r²SCAN predicts that a (001)-oriented surface of orthorhombic NiGe (space group Pnma) (slab thickness = 5.7 Å) has a work function φ of 4.50 eV.